First-principles data

When the point defect C$_{\mathrm{N}}^{0}$ in Zr$_{2}$CN in P4/mmm (32-atom cell) is calculated with DFT-PBEsol, the average outward breathing displacement of the defect's nearest neighbours is -0.009 Å and the largest displacement magnitude among host-lattice atoms is 0.012 Å.
When a neutral Si vacancy (site 1 of 4) in SnSi4C5 in Cm (30-atom cell) is calculated with DFT-PBEsol, the average outward breathing displacement of the defect's nearest neighbours is 0.185 Å and the largest displacement magnitude among host-lattice atoms is 0.245 Å.
When the point defect V$_{\mathrm{Ti}}^{0}$ (14-fold site) in Ti$_{3}$ZrSi$_{8}$ in C222 (36-atom cell) is calculated with DFT-PBEsol, the average outward breathing displacement of the defect's nearest neighbours is -0.008 Å and the largest displacement magnitude among host-lattice atoms is 0.117 Å.
We ran DFT-PBEsol on a neutral Al-on-C antisite (next to 6 Ti) in TiTaAlC in P-3m1 (32-atom cell) and found that its average outward breathing displacement of the defect's nearest neighbours is 0.250 Å and its largest displacement magnitude among host-lattice atoms is 0.250 Å.
When the point defect V$_{\mathrm{Al}}^{0}$ in Al$_{4}$CuRh in I422 (24-atom cell) is calculated with DFT-PBE, the average outward breathing displacement of the defect's nearest neighbours is -0.017 Å and the largest displacement magnitude among host-lattice atoms is 0.192 Å.
We ran PBE+D3(BJ) on the point defect Ti$_{\mathrm{Hf}}^{0}$ in TiHf$_{2}$Se$_{6}$ in P-3m1 (36-atom cell) and found that its average outward breathing displacement of the defect's nearest neighbours is -0.070 Å and its largest displacement magnitude among host-lattice atoms is 0.074 Å.
When a neutral Si vacancy in WGeSi in C2/m (36-atom cell) is calculated with DFT (r2SCAN), the average outward breathing displacement of the defect's nearest neighbours is -0.023 Å and the largest displacement magnitude among host-lattice atoms is 0.183 Å.
We ran DFT-PBEsol on the point defect Mo$_{\mathrm{Cr}}^{0}$ in CrMoC$_{2}$ in P6$_{3}$/mmc (32-atom cell) and found that its average outward breathing displacement of the defect's nearest neighbours is 0.057 Å and its largest displacement magnitude among host-lattice atoms is 0.059 Å.
We ran rev-vdW-DF2 on the point defect Te$_{\mathrm{W}}^{0}$ (next to 6 Se) in W$_{2}$Se$_{3}$Te in P-3m1 (36-atom cell) and found that its average outward breathing displacement of the defect's nearest neighbours is 0.198 Å and its largest displacement magnitude among host-lattice atoms is 0.212 Å.
We ran DFT-PBEsol on the point defect v$_{\mathrm{Sb}}^{0}$ in FeVSb in F-43m (24-atom cell) and found that its average outward breathing displacement of the defect's nearest neighbours is -0.122 Å and its largest displacement magnitude among host-lattice atoms is 0.122 Å.
When the point defect V$_{\mathrm{Pd}}^{0}$ in PdSe$_{2}$ in Pa-3 (24-atom cell) is calculated with DFT-PBE, the average outward breathing displacement of the defect's nearest neighbours is 0.039 Å and the largest displacement magnitude among host-lattice atoms is 0.069 Å.
We ran DFT-PBE on the point defect V$_{\mathrm{Au}}^{0}$ in delta-SnAu in P6$_{3}$/mmc (32-atom cell) and found that its average outward breathing displacement of the defect's nearest neighbours is -0.106 Å and its largest displacement magnitude among host-lattice atoms is 0.187 Å.
When the point defect V$_{\mathrm{Si}}^{0}$ (site 2 of 4) in TaSi$_{2}$C$_{3}$ in P3m1 (48-atom cell) is calculated with DFT (r2SCAN), the average outward breathing displacement of the defect's nearest neighbours is 0.309 Å and the largest displacement magnitude among host-lattice atoms is 0.477 Å.
When the point defect P$_{\mathrm{As}}^{0}$ in Cs$_{2}$SiAsP in Ima2 (30-atom cell) is calculated with DFT-PBEsol, the average outward breathing displacement of the defect's nearest neighbours is -0.022 Å and the largest displacement magnitude among host-lattice atoms is 0.069 Å.
When a neutral Cl-on-Br antisite in Na2BrCl in P4/mmm (32-atom cell) is calculated with DFT-PBEsol, the average outward breathing displacement of the defect's nearest neighbours is -0.067 Å and the largest displacement magnitude among host-lattice atoms is 0.068 Å.
We ran DFT-PBE on the point defect Pd$_{\mathrm{Zn}}^{0}$ in Al$_{4}$ZnPd in I222 (under -1.2% of biaxial strain in the (100) plane, 24-atom cell) and found that its average outward breathing displacement of the defect's nearest neighbours is -0.030 Å and its largest displacement magnitude among host-lattice atoms is 0.110 Å.
When the point defect W$_{\mathrm{Ti}}^{0}$ in WTi in Pm-3m (32-atom cell) is calculated with DFT (r2SCAN), the average outward breathing displacement of the defect's nearest neighbours is -0.041 Å and the largest displacement magnitude among host-lattice atoms is 0.041 Å.
We ran DFT-PBE on the point defect As$_{\mathrm{Ga}}^{0}$ (next to 3 As and 1 Sb) in AlGa$_{3}$As$_{2}$Sb$_{2}$ in R3m (32-atom cell) and found that its average outward breathing displacement of the defect's nearest neighbours is 0.083 Å and its largest displacement magnitude among host-lattice atoms is 0.111 Å.
We ran DFT (r2SCAN) on the point defect V$_{\mathrm{N}}^{0}$ (next to 4 Al) in Al$_{2}$ScN$_{3}$ in P6$_{3}$mc (48-atom cell) and found that its average outward breathing displacement of the defect's nearest neighbours is 0.007 Å and its largest displacement magnitude among host-lattice atoms is 0.064 Å.
When the point defect V$_{\mathrm{N}}^{0}$ (next to 3 Nb and 2 Ta) in NbTaN$_{2}$ in P31m (36-atom cell) is calculated with DFT-PBE, the average outward breathing displacement of the defect's nearest neighbours is -0.012 Å and the largest displacement magnitude among host-lattice atoms is 0.077 Å.
We ran PBE+D3(BJ) on the point defect V$_{\mathrm{Se}}^{0}$ (site 3 of 3) in Sb$_{2}$TeSe in P3m1 (36-atom cell) and found that its average outward breathing displacement of the defect's nearest neighbours is -0.159 Å and its largest displacement magnitude among host-lattice atoms is 0.353 Å.
When the point defect V$_{\mathrm{Cd}}^{0}$ (next to 1 S and 3 Se) in Cd$_{2}$SSe in R3m (28-atom cell) is calculated with DFT-PBEsol, the average outward breathing displacement of the defect's nearest neighbours is -0.256 Å and the largest displacement magnitude among host-lattice atoms is 0.306 Å.
We ran DFT-PBEsol on the point defect V$_{\mathrm{Se}}^{0}$ (site 2 of 5) in TeSe$_{5}$ in P1 (30-atom cell) and found that its average outward breathing displacement of the defect's nearest neighbours is 0.047 Å and its largest displacement magnitude among host-lattice atoms is 0.416 Å.
When a neutral In-on-Sb antisite in In3AlP3Sb in Amm2 (32-atom cell) is calculated with DFT-PBE, the average outward breathing displacement of the defect's nearest neighbours is 0.012 Å and the largest displacement magnitude among host-lattice atoms is 0.158 Å.